First-principles data

Compound; Space group; System; observed; Functional; Remark; E_form [eV atom⁻¹]
chromium disilicide; P4/mmm, No. 123; -; CrSi2 (P6222): formation enthalpy -19.14 kcal/mol (298 K); HSE06; "not the ground state; doubtful: it includes the strain energy of another functional's geometry"; 0.01
PbSrAsSbO6; F-43m; -; -; HSE06; -; -1.50
AlCdCuSe3; Cm, No. 8; -; -; SG4; -; -0.53
WSrF6; Fm-3m, No. 225; -; -; MS-B86bl; -; -2.66
InZn2LaMg; F222, No. 22; ordered, space group F222; -; MACE-MPA-0 (machine-learned potential); -; -0.36
RePbF6; R-3, No. 148; -; -; vdW-DF; doubtful: it includes the strain energy of another functional's geometry; -2.46
InSc2Y2N5; C2/m, No. 12; -; -; MACE-MPA-0 (machine-learned potential); -; -1.40
Na2ZnSiSe4; I-42m; -; -; PET-MAD-S 1.6 (machine-learned potential); -; -0.90